First-principles data

hexagonal Zn3CuAu2Sc3 (space group P-62m) was studied in HSE06, where its calculated band gap equals 0.00 eV.

Within PBEsol, the neutral nitrogen vacancy (V_{N}) in trigonal CdAg3RbC6N6 (space group P312) (34-atom simulation cell, with respect to the elemental phases) is found to have a formation energy of 5.57 eV.

the (110) cubic CoRuTiGe surface (space group F-43m) (4.2 Å thick layer) was studied in r2SCAN, where its density of states within about 0.2 eV of the Fermi level equals 0.527 states/eV per atom, its spin polarisation near the Fermi level equals -39.14 % and its largest spin moment on one atom equals 0.788 μB.

The neutral zirconium vacancy (V_{Zr}) in hexagonal ZrScSi (space group P-62m) (periodic cell with 27 atoms) was studied in HSE06, where its density of states within about 0.4 eV of the Fermi level equals 0.663 states/eV per atom.

Neutral hydrogen at an interstitial site (H_{i}) in monoclinic BaSbAs2 (space group C2/m) (periodic cell with 32 atoms) was studied in r2SCAN, where its largest shift of a host atom equals 0.310 Å.

the (010) orthorhombic PdPtMg3 surface (space group Cmcm) (15.9 Å thick layer) was studied in r2SCAN, where its density of states within about 0.2 eV of the Fermi level equals 0.344 states/eV per atom.

The neutral scandium vacancy (V_{Sc}) in hexagonal Ni3Sc2Si (space group P6_3/mmc) (periodic cell with 36 atoms) was studied in r2SCAN, where its mean outward shift of the defect site's first shell of neighbours equals -0.052 Å and its largest shift of a host atom equals 0.515 Å.

Within r2SCAN, copper incorporated on the zinc sublattice (Cu_{Zn}) in tetragonal ZnIr2V (space group P4/mmm) (sublattice concentration 1/8) is found to have a lattice constant a of 2.818 Å, a lattice constant c of 6.868 Å, a mean distance from the doped site to its 12 nearest neighbours of 2.705 Å and a change in volume per atom of -0.288 %.